Relaxed structures from a DFT study of interstitial O near the interface of SiO2 on Si0.75Ge0.25(110) strained to Si

They can include metastable forms and reference structures, such as a clean host or a free molecule. Learned potentials proposed many of the starting structures, and made any amorphous part.

A periodic cell (Ge24H6O74Si128), relaxed in HSE06:
232
Lattice="10.8886 0 0 0 11.5491 0 -0.1192 0.8476 31.2664" pbc="T T T"
Si 1.492 0.322 0.63
Si 1.51 4.1 0.551
Si 7.955 6.078 0.643
Si 7.923 2.167 0.659
Si 2.859 6.043 0.674
Si 1.456 7.903 0.656
Si 2.719 9.881 0.717
Si 2.893 2.203 0.785
Si 6.705 8.038 0.844
Si 8.065 9.941 0.805
Si 6.625 0.22 0.873
Si 6.671 4.137 0.853
Si 0.007 4.122 2.448
Si -0.008 0.304 2.504
Si 9.488 2.204 2.464
Si 9.483 6.022 2.467
Ge 0.004 7.949 2.57
Si 9.532 9.925 2.614
Si 4.016 6.053 2.707
Si 3.976 9.906 2.701
Si 5.331 0.248 2.791
Si 4.036 2.181 2.795
Ge 5.386 4.127 2.821
Ge 5.384 7.998 2.793
Si 1.219 0.269 4.537
Si 8.143 2.192 4.459
Si 1.269 4.162 4.475
Si 8.185 6.043 4.487
Si 6.77 0.289 4.615
Ge 2.592 2.199 4.642
Si 2.651 6.048 4.588
Si 1.283 7.941 4.607
Ge 2.625 9.901 4.636
Ge 8.17 9.904 4.591
Si 6.845 4.129 4.663
Si 6.813 7.945 4.668
Si 10.829 0.242 6.497
Si 5.439 0.254 6.55
Ge 9.445 2.166 6.469
Ge 10.844 4.149 6.47
Si 4.068 6.04 6.477
Si 9.475 6.088 6.453
Si 10.838 7.978 6.536
Ge 4.06 2.206 6.581
Si 5.454 4.143 6.552
Si 5.416 7.97 6.559
Si 4.065 9.896 6.555
Si 9.492 9.888 6.568
Si 1.311 4.103 8.446
Ge 2.693 6.048 8.431
Ge 8.099 6.061 8.407
Ge 1.324 0.265 8.454
Si 6.767 0.261 8.476
Si 2.678 2.221 8.513
Si 8.1 2.184 8.452
Si 6.753 4.098 8.491
Si 1.313 7.993 8.453
Si 6.726 8.006 8.512
Si 2.712 9.868 8.482
Si 8.123 9.897 8.479
Si 3.981 2.201 10.446
Si 9.461 2.18 10.372
Si -0.038 4.076 10.366
Si 4.053 6.083 10.376
Ge 9.524 6.059 10.376
Si -0.005 8.021 10.404
Si 4.001 9.852 10.448
Si 9.492 9.9 10.388
Ge 5.362 11.806 10.416
Si 10.833 11.817 10.418
Ge 5.39 4.12 10.456
Si 5.401 7.985 10.46
Si 8.078 2.171 12.28
Si 1.288 4.091 12.298
Ge 2.642 6.062 12.277
Si 1.326 11.801 12.335
Si 2.657 2.185 12.375
Si 6.752 4.088 12.418
Ge 8.1 6.051 12.351
Si 1.283 8.024 12.374
Si 6.72 7.993 12.413
Si 2.691 9.898 12.404
Ge 8.129 9.905 12.35
Si 6.727 11.823 12.366
Ge 9.45 2.171 14.207
Si 10.787 4.109 14.18
Ge 4.077 6.077 14.234
Si 4.048 2.172 14.276
Si 9.489 6.061 14.269
Si 10.805 7.991 14.296
Si 9.445 9.873 14.339
Ge 0.003 11.771 14.325
Si 5.411 11.829 14.312
Si 5.408 4.076 14.352
Si 5.419 8.032 14.38
Si 4.03 9.916 14.37
Si 1.343 4.036 15.983
Si 2.515 6.005 15.986
Si 2.77 2.183 16.221
Ge 8.071 6.047 16.184
Si 8.064 9.912 16.244
Si 6.756 11.839 16.247
Ge 8.218 2.207 16.286
Si 6.729 4.088 16.309
Ge 1.233 7.997 16.3
Si 1.387 11.832 16.29
Si 6.685 8.017 16.385
Si 2.716 9.897 16.354
O 3.321 5.691 17.356
Si 0.273 4.237 18.011
Si 9.524 5.911 18.033
Si 9.798 2.321 18.143
Si 4.096 2.195 18.191
Si 10.63 7.972 18.234
Si 9.402 9.988 18.154
Si 0.018 11.787 18.206
Si 5.435 11.807 18.191
Si 5.569 4.018 18.385
Si 5.356 7.989 18.422
Si 4.002 9.972 18.374
Si 4.296 5.94 18.606
O 1.24 4.447 19.346
O 8.591 5.406 19.301
H 3.167 2.145 19.357
O 8.867 2.669 19.45
O 8.536 10.193 19.545
O 6.403 11.748 19.525
O 0.88 11.57 19.59
O 6.551 3.801 19.69
O 6.247 7.805 19.819
O 3.144 10.279 19.76
O 3.378 5.946 19.948
Si 8.123 4.006 19.969
Si 1.985 5.334 20.485
Si 0.298 7.923 20.5
Si 7.435 10.934 20.458
Si 1.782 10.651 20.57
O 1.047 6.554 20.962
O 1.091 9.252 20.974
H 9.871 7.94 21.167
Si 6.188 8.274 21.358
O 6.708 9.801 21.356
O 8.495 4.109 21.506
O 8.08 11.987 21.496
O 2.338 4.416 21.756
O 1.936 11.47 21.945
O 4.696 8.266 22.003
O 7.046 7.279 22.319
O 3.105 2.07 22.64
O 4.891 3.999 22.569
Si 3.308 3.663 22.779
Si 7.699 0.893 22.998
O 6.592 2.059 22.999
Si 8.78 4.641 22.977
O 9.224 6.205 23.042
Si 2.059 0.964 23.172
Si 8.141 7.314 23.525
O 0.693 1.699 23.642
Si 6.066 3.467 23.569
O 9.992 3.788 23.59
Si 4.489 8.366 23.607
O 7.347 4.445 23.73
O 8.458 8.903 23.716
O 9.021 1.35 23.771
O 7.051 11.208 23.78
O 3.241 9.298 23.972
Si 10.218 2.316 24.221
O 4.148 6.894 24.214
O 2.924 4.044 24.312
O 5.856 8.96 24.254
Si 7.256 9.763 24.425
O 2.634 11.757 24.482
H 0.405 9.121 24.807
O 0.795 9.993 24.827
O 5.365 3.33 25.032
Si 2.384 10.237 24.974
O 7.853 6.859 25.072
Si 3.918 3.819 25.577
Si 3.636 6.724 25.746
O 10.132 2.505 25.834
O 2.034 6.99 25.861
O 7.593 9.991 25.985
O 10.315 7.125 26.134
O 9.065 4.867 26.349
O 4.02 5.26 26.313
Si 8.83 6.465 26.304
H 6.633 0.758 26.506
O 2.874 10.005 26.504
O 3.318 2.697 26.552
O 4.409 7.862 26.578
Si 0.831 7.035 26.939
Si 9.471 3.434 26.982
Si 6.759 10.941 27.011
O 5.309 10.299 27.215
Si 4.088 9.279 27.287
O 8.141 2.8 27.661
O 8.164 7.029 27.658
O 1.403 1.311 27.804
O 0.932 5.757 27.889
O 0.994 8.305 27.906
Si 2.677 2.284 27.962
O 10.491 3.608 28.226
O 7.489 10.934 28.45
O 9.887 12.047 28.562
O 2.192 3.627 28.728
O 9.679 9.454 28.724
Si 0.818 4.469 28.83
O 3.863 8.876 28.841
O 3.757 1.488 28.865
O 7.377 4.955 28.943
Si 7.459 3.361 29.018
Si 7.434 6.551 29.009
Si 0.561 12.129 28.968
O 5.939 2.845 29.105
O 5.93 7.15 29.089
Si 0.35 9.194 29.068
O 1.12 10.618 29.131
Si 8.938 10.844 29.101
Si 4.807 2.071 29.941
Si 4.77 7.987 29.85
O 8.309 2.928 30.338
O 8.316 6.977 30.311
O 0.681 1.329 30.399
O 0.572 4.878 30.373
O 0.47 8.532 30.532
O 3.783 6.984 30.655
O 8.848 10.93 30.705
O 5.516 0.912 30.81
O 3.996 3.054 30.933
O 5.511 8.999 30.864
H 3.551 10.746 30.851
H 5.58 5.027 31.001

A periodic cell (Ge24H6O74Si128, charge -1, net moment 1 μB), relaxed in HSE06:
232
Lattice="10.8886 0 0 0 11.5491 0 -0.1192 0.8476 31.2664" pbc="T T T"
Si 1.498 4.078 0.547
Si 1.506 0.319 0.63
Si 1.472 7.899 0.648
Si 7.937 2.166 0.669
Si 2.855 6.024 0.684
Si 7.969 6.083 0.662
Si 2.736 9.88 0.715
Si 2.902 2.204 0.797
Si 6.716 8.042 0.849
Si 8.076 9.947 0.811
Si 6.631 0.225 0.876
Si 6.69 4.14 0.863
Si 0.011 0.317 2.504
Si 9.504 2.215 2.47
Si 0.022 4.133 2.455
Si 9.506 6.038 2.473
Ge 0.026 7.966 2.568
Si 9.549 9.94 2.615
Si 4.024 6.059 2.713
Si 3.993 9.919 2.699
Si 5.351 0.259 2.799
Si 4.057 2.193 2.799
Ge 5.405 4.14 2.828
Ge 5.393 8.008 2.79
Si 1.245 0.295 4.533
Si 8.168 2.217 4.466
Si 1.294 4.185 4.477
Si 8.214 6.068 4.49
Si 6.798 0.313 4.618
Ge 2.62 2.224 4.648
Si 2.674 6.071 4.602
Si 1.309 7.967 4.607
Ge 2.651 9.928 4.636
Ge 8.196 9.927 4.592
Si 6.872 4.156 4.663
Si 6.836 7.968 4.653
Si 10.862 0.281 6.493
Ge 9.476 2.204 6.474
Ge -0.01 4.184 6.476
Si 4.098 6.078 6.488
Si 9.511 6.124 6.452
Si -0.014 8.015 6.54
Si 5.447 8.007 6.538
Si 4.1 9.935 6.55
Si 5.476 0.292 6.555
Ge 4.098 2.245 6.581
Si 5.489 4.183 6.553
Si 9.527 9.924 6.564
Ge 1.367 0.318 8.442
Si 1.356 4.15 8.448
Ge 8.142 6.11 8.406
Si 6.81 0.311 8.479
Si 8.139 2.236 8.461
Si 2.725 2.269 8.516
Si 6.792 4.15 8.488
Ge 2.733 6.096 8.451
Si 1.357 8.043 8.457
Si 6.767 8.056 8.475
Si 2.754 9.921 8.479
Si 8.165 9.946 8.473
Si -0.006 0.335 10.405
Ge 5.422 0.319 10.429
Si 9.51 2.245 10.377
Si 4.036 2.262 10.446
Si 0.015 4.138 10.369
Si 4.092 6.146 10.401
Ge 9.576 6.118 10.371
Si 5.443 8.048 10.404
Si 0.048 8.08 10.412
Si 4.048 9.92 10.441
Si 9.549 9.963 10.374
Ge 5.435 4.188 10.451
Si 1.376 0.336 12.318
Si 8.139 2.262 12.293
Si 1.346 4.167 12.301
Ge 2.706 6.133 12.332
Ge 8.159 6.121 12.344
Si 6.782 8.068 12.318
Ge 8.202 9.969 12.336
Si 6.803 0.347 12.378
Si 2.713 2.261 12.373
Si 6.803 4.164 12.405
Si 1.341 8.092 12.386
Si 2.737 9.976 12.396
Ge 9.496 2.305 14.238
Si 0.004 4.217 14.214
Si 4.102 2.252 14.276
Si 5.467 4.154 14.337
Si 9.555 6.143 14.266
Ge 4.153 6.162 14.293
Si 0.013 8.048 14.335
Si 5.488 8.119 14.252
Si 9.543 9.95 14.315
Ge 0.026 11.896 14.286
Si 5.463 11.91 14.308
Si 4.083 9.994 14.352
Si 1.496 4.169 16.005
Si 2.832 2.258 16.232
Si 2.785 6.068 16.218
Ge 8.107 6.129 16.158
Si 6.769 8.137 16.198
Si 8.131 10.022 16.179
Si 1.394 11.942 16.237
Si 6.803 11.938 16.25
Ge 8.244 2.322 16.319
Si 6.736 4.197 16.315
Ge 1.365 8.012 16.34
Si 2.691 10.015 16.288
O 3.585 5.664 17.552
Si 5.063 8.198 17.76
Si 0.344 4.293 17.983
Si 9.569 5.947 18
Si 9.877 2.371 18.145
Si 9.455 10.001 18.089
Si 4.167 2.353 18.202
Si 10.689 8 18.205
Si 0.047 11.822 18.169
Si 5.45 11.919 18.179
Si 3.952 10.168 18.253
Si 5.602 4.205 18.419
Si 4.605 6.242 18.927
H 3.208 2.242 19.342
O 1.277 4.52 19.333
O 8.665 5.422 19.281
O 9.062 2.71 19.531
O 8.568 10.138 19.462
O 6.356 11.604 19.523
O 6.678 3.691 19.568
O 0.899 11.594 19.563
O 3.156 10.303 19.706
Si 8.198 4.017 19.941
O 3.324 6.186 19.971
O 5.749 6.867 20.128
Si 7.341 10.646 20.367
Si 2.009 5.433 20.462
Si 0.283 7.947 20.489
Si 1.799 10.66 20.528
O 0.974 6.564 20.991
O 1.103 9.269 20.958
O 6.642 9.31 20.955
H 9.853 8.01 21.151
Si 5.97 7.869 21.335
O 8.425 4.165 21.501
O 7.923 11.616 21.53
O 2.389 4.471 21.709
O 1.943 11.454 21.928
O 4.576 8.258 22.085
O 4.899 3.944 22.542
O 6.859 7.114 22.489
O 3.042 2.086 22.63
Si 3.301 3.677 22.743
O 6.564 1.964 22.908
Si 7.615 0.745 22.954
Si 8.743 4.599 22.986
O 9.16 6.167 23.112
Si 2.039 0.945 23.157
Si 6.055 3.364 23.53
O 9.959 3.708 23.544
O 0.641 1.611 23.641
Si 8.031 7.237 23.585
O 8.978 1.243 23.65
Si 4.411 8.334 23.674
O 8.336 8.839 23.721
O 7.342 4.316 23.77
O 6.939 11.151 23.85
O 3.144 9.245 24.043
Si 10.142 2.228 24.164
O 2.934 4.052 24.287
O 4.107 6.851 24.267
H 0.325 9.577 24.308
O 5.75 8.936 24.37
Si 7.168 9.701 24.478
O 2.618 11.73 24.466
O 5.338 3.21 24.988
Si 2.356 10.235 25.04
O 7.78 6.809 25.142
O 0.776 9.89 25.091
Si 3.921 3.768 25.544
O 10.015 2.417 25.782
Si 3.608 6.65 25.791
O 2.005 6.859 25.903
O 7.58 9.943 26.021
O 10.278 7.081 26.14
O 4.058 5.188 26.32
Si 8.807 6.42 26.329
O 9.041 4.82 26.354
O 3.296 2.653 26.518
H 6.577 12.247 26.531
O 4.328 7.81 26.643
O 2.895 10.051 26.559
Si 0.788 7.014 26.943
Si 9.441 3.375 26.955
Si 6.747 10.891 27.048
Si 4.06 9.243 27.335
O 5.327 10.207 27.299
O 8.121 2.766 27.676
O 8.173 7.002 27.692
O 1.407 1.293 27.799
Si 2.673 2.278 27.943
O 0.993 8.302 27.885
O 0.831 5.776 27.962
O 10.502 3.539 28.171
O 7.498 10.932 28.476
O 9.898 12.037 28.57
O 2.184 3.636 28.683
O 9.684 9.444 28.739
Si 0.785 4.435 28.82
O 3.755 1.5 28.862
O 3.827 8.846 28.892
Si 7.461 3.345 29.033
O 7.391 4.94 28.974
Si 7.437 6.536 29.036
Si 0.572 12.117 28.97
O 5.937 2.848 29.12
O 5.932 7.132 29.109
Si 0.36 9.181 29.058
O 1.127 10.606 29.135
Si 8.952 10.836 29.113
Si 4.8 2.077 29.946
Si 4.771 7.967 29.875
O 8.318 2.91 30.348
O 8.323 6.975 30.33
O 0.702 1.326 30.395
O 0.545 4.788 30.383
O 0.491 8.517 30.524
O 3.807 6.951 30.688
O 8.871 10.931 30.718
O 5.508 0.923 30.822
H 3.564 10.754 30.846
O 3.988 3.068 30.929
O 5.521 8.992 30.869
H 5.601 5.029 31.01

A periodic cell (Ge24H6O74Si128, charge -2), relaxed in HSE06:
232
Lattice="10.8886 0 0 0 11.5491 0 -0.1192 0.8476 31.2664" pbc="T T T"
Si 1.498 4.078 0.546
Si 1.506 0.321 0.633
Si 7.939 2.167 0.67
Si 2.855 6.025 0.683
Si 7.97 6.082 0.665
Si 1.47 7.899 0.653
Si 2.735 9.881 0.718
Si 2.904 2.204 0.797
Si 6.716 8.043 0.849
Si 8.077 9.948 0.813
Si 6.633 0.226 0.882
Si 6.689 4.14 0.865
Si 0.011 0.32 2.505
Si 9.504 2.218 2.473
Si 0.023 4.135 2.457
Si 9.506 6.04 2.475
Ge 0.026 7.967 2.573
Si 9.549 9.942 2.616
Si 4.02 6.061 2.714
Si 3.991 9.922 2.702
Si 5.351 0.262 2.802
Si 4.054 2.195 2.801
Ge 5.403 4.142 2.829
Ge 5.392 8.009 2.788
Si 1.242 0.299 4.536
Si 8.168 2.221 4.471
Si 1.291 4.188 4.483
Si 8.213 6.071 4.492
Si 6.796 0.317 4.622
Si 2.673 6.074 4.605
Si 1.307 7.971 4.613
Ge 2.649 9.932 4.64
Ge 8.195 9.931 4.594
Ge 2.619 2.227 4.653
Si 6.869 4.16 4.665
Si 6.835 7.971 4.652
Si 10.858 0.286 6.497
Ge 9.471 2.21 6.482
Ge -0.012 4.19 6.484
Si 4.094 6.082 6.493
Si 9.506 6.129 6.457
Si -0.018 8.02 6.546
Si 5.446 8.011 6.538
Si 5.475 0.297 6.561
Ge 4.097 2.251 6.587
Si 5.488 4.189 6.556
Si 4.098 9.94 6.553
Si 9.523 9.93 6.568
Ge 1.367 0.326 8.444
Ge 8.139 6.116 8.414
Si 6.804 0.318 8.488
Si 8.134 2.244 8.47
Si 2.722 2.278 8.52
Si 1.353 4.158 8.46
Si 6.785 4.157 8.495
Ge 2.733 6.104 8.46
Si 1.354 8.05 8.462
Si 6.761 8.061 8.475
Si 2.752 9.928 8.482
Si 8.161 9.953 8.479
Si -0.004 0.347 10.407
Ge 5.416 0.332 10.441
Si 9.507 2.254 10.385
Si 0.014 4.144 10.385
Ge 9.576 6.124 10.378
Si 4.08 6.155 10.419
Si 0.046 8.089 10.418
Si 5.436 8.054 10.402
Si 4.043 9.929 10.447
Si 9.553 9.977 10.374
Si 4.023 2.27 10.457
Ge 5.423 4.196 10.457
Si 1.363 0.342 12.331
Si 8.144 2.283 12.308
Si 1.329 4.173 12.331
Ge 8.155 6.129 12.347
Si 6.796 8.088 12.297
Ge 8.202 9.993 12.331
Si 6.803 0.369 12.388
Si 2.702 2.271 12.388
Si 6.797 4.176 12.403
Ge 2.692 6.133 12.351
Si 1.329 8.097 12.397
Si 2.727 9.983 12.4
Si 5.515 8.137 14.217
Si 4.095 2.266 14.29
Ge 9.506 2.345 14.259
Si 0.058 4.241 14.296
Si 5.458 4.169 14.331
Si 9.551 6.13 14.267
Ge 4.165 6.192 14.288
Si -0.022 8.05 14.332
Si 9.513 9.948 14.33
Si 4.081 9.995 14.348
Ge -0.009 11.906 14.291
Si 5.452 11.918 14.313
Si 1.667 4.401 16.009
Si 1.394 0.461 16.21
Si 2.801 2.35 16.228
Ge 8.091 6.135 16.153
Si 6.702 8.105 16.218
Si 8.087 9.988 16.195
Ge 8.236 2.319 16.334
Si 6.729 4.193 16.308
Ge 1.346 8.052 16.313
Si 2.645 10.072 16.254
Si 6.793 11.927 16.259
Si 3.091 6.385 16.391
Si 4.738 7.964 17.504
O 3.556 5.449 17.656
Si 0.404 4.339 17.925
Si 9.581 5.954 17.978
Si 9.934 2.406 18.113
Si 9.454 10.017 18.077
Si 0.055 11.837 18.137
Si 4.16 2.305 18.185
Si 10.683 8.019 18.184
Si 3.929 10.059 18.205
Si 5.409 11.84 18.168
Si 5.619 4.142 18.422
Si 4.654 6.171 18.99
H 3.204 2.223 19.332
O 1.254 4.541 19.344
O 8.69 5.431 19.276
O 9.194 2.749 19.548
O 6.763 3.6 19.501
O 8.58 10.161 19.464
O 0.904 11.599 19.537
O 6.325 11.566 19.521
O 3.126 10.234 19.67
Si 8.251 4.01 19.915
O 3.384 6.118 20.059
O 5.796 6.842 20.142
Si 7.34 10.641 20.357
Si 2.012 5.424 20.471
Si 0.278 7.947 20.466
Si 1.79 10.646 20.493
O 1.008 6.59 20.988
O 1.052 9.29 20.966
O 6.671 9.297 20.965
H 9.844 7.973 21.128
Si 5.991 7.859 21.329
O 8.397 4.175 21.489
O 7.906 11.625 21.523
O 2.332 4.448 21.738
O 1.962 11.451 21.894
O 4.594 8.254 22.079
O 4.877 3.947 22.547
O 6.86 7.112 22.511
O 3.043 2.077 22.653
Si 3.278 3.672 22.749
Si 7.599 0.744 22.945
O 6.545 1.962 22.912
Si 8.733 4.595 22.97
Si 2.03 0.926 23.132
O 9.164 6.158 23.122
Si 6.043 3.368 23.523
O 9.946 3.697 23.529
O 0.625 1.589 23.619
Si 8.04 7.233 23.59
O 8.958 1.237 23.655
Si 4.424 8.323 23.664
O 8.346 8.836 23.73
O 7.334 4.314 23.765
O 6.931 11.145 23.844
O 3.154 9.229 24.038
Si 10.134 2.219 24.147
O 2.923 4.049 24.3
O 4.119 6.841 24.267
H 0.318 9.577 24.291
O 5.753 8.93 24.378
Si 7.169 9.698 24.473
O 2.59 11.707 24.451
O 5.337 3.213 24.989
Si 2.352 10.212 25.027
O 7.785 6.808 25.15
O 0.778 9.838 25.088
Si 3.919 3.765 25.545
O 10.019 2.414 25.77
Si 3.615 6.646 25.788
O 2.013 6.863 25.905
O 7.582 9.948 26.017
O 10.284 7.076 26.144
O 4.056 5.183 26.326
Si 8.812 6.416 26.331
O 9.046 4.816 26.356
O 3.304 2.647 26.523
O 2.894 10.039 26.549
H 6.571 12.25 26.527
O 4.337 7.803 26.644
Si 9.448 3.368 26.947
Si 0.795 7.011 26.943
Si 6.745 10.893 27.041
Si 4.063 9.239 27.328
O 5.326 10.208 27.295
O 8.129 2.762 27.675
O 8.182 6.997 27.696
O 1.411 1.287 27.801
Si 2.677 2.272 27.945
O 0.992 8.295 27.893
O 0.841 5.77 27.958
O 10.511 3.532 28.163
O 7.498 10.936 28.469
O 9.899 12.036 28.568
O 2.188 3.629 28.686
O 9.682 9.444 28.738
Si 0.79 4.429 28.818
O 3.758 1.493 28.867
O 3.831 8.846 28.887
Si 7.465 3.341 29.031
O 7.389 4.935 28.969
Si 7.439 6.531 29.037
Si 0.573 12.115 28.971
O 5.941 2.84 29.117
O 5.934 7.129 29.108
Si 0.357 9.178 29.062
O 1.126 10.603 29.135
Si 8.95 10.837 29.111
Si 4.803 2.074 29.948
Si 4.773 7.967 29.872
O 8.32 2.91 30.347
O 8.324 6.968 30.331
O 0.702 1.324 30.396
O 0.545 4.785 30.379
O 0.485 8.519 30.529
O 3.808 6.955 30.686
O 8.866 10.933 30.714
O 5.512 0.921 30.824
H 3.56 10.753 30.846
O 3.992 3.067 30.928
O 5.527 8.993 30.862
H 5.605 5.03 31.007

A periodic cell (Ge24H6O74Si128, charge +1, net moment 1 μB), relaxed in HSE06:
232
Lattice="10.8886 0 0 0 11.5491 0 -0.1192 0.8476 31.2664" pbc="T T T"
Si 1.509 4.1 0.539
Si 1.492 0.322 0.618
Si 7.922 2.165 0.649
Si 7.954 6.078 0.635
Si 1.455 7.902 0.645
Si 2.86 6.041 0.665
Si 2.719 9.879 0.706
Si 2.894 2.203 0.775
Si 6.671 4.138 0.844
Si 6.703 8.04 0.836
Si 8.064 9.941 0.796
Si 6.622 0.22 0.867
Si 0.008 4.12 2.438
Si -0.007 0.301 2.495
Si 9.486 2.205 2.455
Si 9.482 6.024 2.46
Ge 0.004 7.947 2.562
Si 9.53 9.926 2.606
Si 4.016 6.055 2.7
Si 3.972 9.908 2.693
Si 5.329 0.245 2.787
Si 4.032 2.184 2.789
Ge 5.389 4.123 2.814
Ge 5.385 7.997 2.789
Si 8.144 2.188 4.449
Si 1.216 0.272 4.528
Si 1.266 4.166 4.464
Si 8.186 6.039 4.478
Si 6.766 0.291 4.61
Ge 2.593 2.195 4.639
Si 2.653 6.045 4.581
Si 1.279 7.943 4.599
Ge 2.628 9.896 4.632
Ge 8.173 9.901 4.584
Si 6.842 4.132 4.66
Si 6.81 7.948 4.665
Si 9.472 6.092 6.446
Si 5.441 0.25 6.548
Si 10.832 0.235 6.493
Ge 9.441 2.17 6.462
Si 5.454 4.14 6.549
Ge 10.847 4.143 6.464
Si 4.063 6.044 6.473
Si 10.841 7.973 6.532
Ge 4.057 2.209 6.578
Si 5.418 7.966 6.558
Si 4.061 9.899 6.554
Si 9.489 9.89 6.564
Si 1.307 4.108 8.444
Ge 2.695 6.043 8.428
Ge 8.104 6.054 8.404
Ge 1.318 0.271 8.454
Si 6.763 0.265 8.475
Si 2.68 2.216 8.514
Si 8.104 2.179 8.45
Si 6.75 4.101 8.489
Si 1.307 7.997 8.454
Si 6.724 8.011 8.512
Si 2.712 9.863 8.483
Si 8.126 9.893 8.479
Si 3.979 2.204 10.449
Si 9.458 2.183 10.373
Si -0.037 4.07 10.367
Si 4.05 6.086 10.375
Ge 9.52 6.062 10.379
Si -0.005 8.017 10.409
Si 9.487 9.904 10.393
Ge 5.365 11.8 10.42
Si 10.835 11.813 10.423
Ge 5.394 4.114 10.459
Si 5.405 7.98 10.462
Si 3.996 9.856 10.452
Si 8.079 2.168 12.284
Si 1.286 4.093 12.3
Ge 2.646 6.056 12.279
Si 1.323 11.804 12.341
Si 2.66 2.181 12.381
Si 6.749 4.092 12.426
Ge 8.101 6.047 12.355
Si 1.281 8.025 12.38
Si 6.718 7.996 12.418
Si 2.691 9.893 12.413
Ge 8.13 9.902 12.357
Si 6.723 11.827 12.373
Ge 9.446 2.174 14.214
Si 10.788 4.106 14.185
Ge 4.077 6.078 14.235
Si 4.046 2.174 14.283
Si 9.487 6.063 14.276
Si 10.809 7.987 14.304
Si 9.445 9.874 14.347
Ge 0.004 11.769 14.334
Si 5.41 11.826 14.321
Si 5.408 4.072 14.363
Si 5.42 8.028 14.387
Si 4.029 9.916 14.379
Si 1.343 4.035 15.988
Si 2.516 6.002 15.99
Si 2.771 2.182 16.23
Ge 8.069 6.045 16.188
Si 8.064 9.91 16.25
Ge 8.218 2.206 16.293
Si 6.726 4.088 16.322
Ge 1.232 7.997 16.313
Si 1.388 11.832 16.297
Si 6.755 11.839 16.254
Si 6.684 8.017 16.392
Si 2.717 9.894 16.362
O 3.344 5.684 17.343
Si 0.271 4.237 18.017
Si 9.521 5.911 18.038
Si 4.096 2.194 18.201
Si 9.799 2.319 18.151
Si 10.628 7.97 18.244
Si 9.402 9.987 18.161
Si 0.019 11.784 18.214
Si 5.435 11.806 18.199
Si 5.566 4.018 18.405
Si 5.357 7.988 18.432
Si 4.003 9.971 18.383
Si 4.295 5.942 18.613
O 1.24 4.448 19.346
O 8.58 5.402 19.294
H 3.16 2.139 19.361
O 8.862 2.667 19.448
O 8.535 10.192 19.547
O 6.409 11.751 19.524
O 0.884 11.566 19.591
O 6.55 3.796 19.703
O 6.252 7.808 19.821
O 3.144 10.276 19.762
O 3.361 5.963 19.939
Si 8.123 4.004 19.978
Si 1.979 5.336 20.491
Si 0.293 7.923 20.515
Si 7.436 10.936 20.465
Si 1.784 10.65 20.578
O 1.033 6.549 20.969
O 1.092 9.25 20.977
H 9.862 7.948 21.168
Si 6.189 8.275 21.363
O 6.705 9.804 21.356
O 8.514 4.112 21.506
O 8.085 11.99 21.496
O 2.346 4.415 21.752
O 1.938 11.472 21.947
O 4.695 8.265 22.001
O 7.05 7.28 22.318
O 3.112 2.07 22.636
O 4.896 4.002 22.567
Si 3.315 3.663 22.779
Si 7.704 0.897 23.001
O 6.598 2.064 22.995
Si 8.789 4.646 22.982
O 9.229 6.211 23.043
Si 2.065 0.968 23.174
Si 8.143 7.317 23.527
O 0.7 1.704 23.641
Si 6.071 3.471 23.568
O 10 3.794 23.596
Si 4.488 8.368 23.607
O 7.352 4.449 23.725
O 8.457 8.906 23.717
O 9.027 1.355 23.769
O 7.055 11.212 23.781
O 3.237 9.298 23.969
Si 10.225 2.319 24.221
O 4.151 6.896 24.213
O 5.855 8.966 24.249
O 2.929 4.044 24.311
Si 7.254 9.767 24.425
O 2.641 11.76 24.484
H 0.402 9.13 24.788
O 0.794 10.001 24.826
O 5.371 3.333 25.031
Si 2.383 10.239 24.971
O 7.852 6.86 25.072
Si 3.924 3.822 25.576
Si 3.639 6.725 25.745
O 10.137 2.503 25.835
O 2.037 6.991 25.859
O 7.587 9.993 25.987
O 10.316 7.124 26.131
O 9.065 4.866 26.347
O 4.024 5.262 26.313
Si 8.832 6.464 26.3
H 6.627 0.762 26.508
O 2.871 10.005 26.503
O 3.324 2.7 26.553
O 4.411 7.864 26.579
Si 0.833 7.035 26.933
Si 9.473 3.434 26.977
Si 6.753 10.945 27.011
O 5.304 10.303 27.223
Si 4.085 9.281 27.284
O 8.141 2.801 27.657
O 8.168 7.027 27.657
O 1.404 1.31 27.8
O 0.935 5.758 27.888
O 0.993 8.304 27.904
Si 2.677 2.285 27.957
O 10.488 3.608 28.226
O 7.484 10.938 28.452
O 9.886 12.047 28.557
O 2.19 3.623 28.732
O 9.675 9.454 28.727
Si 0.818 4.469 28.823
O 3.857 8.875 28.84
O 3.753 1.488 28.867
Si 7.461 3.36 29.012
O 7.378 4.956 28.955
Si 7.436 6.551 29.004
Si 0.56 12.128 28.96
O 5.943 2.843 29.108
O 5.933 7.151 29.091
Si 0.347 9.194 29.062
O 1.117 10.617 29.136
Si 8.936 10.846 29.094
Si 4.768 7.987 29.842
Si 4.808 2.069 29.935
O 8.311 2.925 30.336
O 8.316 6.982 30.309
O 0.678 1.329 30.394
O 0.569 4.878 30.369
O 0.467 8.528 30.529
O 3.785 6.981 30.653
O 8.849 10.937 30.702
O 5.511 0.909 30.81
H 3.558 10.746 30.847
O 4.003 3.054 30.936
O 5.503 8.997 30.865
H 5.571 5.026 31.001
